Computed values

When SrCaTi4O10 (space group P1) is calculated with DFT (PBEsol), the calculated band gap is 2.9 eV.

When tantalum disulphide (space group R-3m) (uniaxial [11-20] strain of -2%) is calculated with HSE06+D3(BJ), the calculated band gap is 0.0 eV.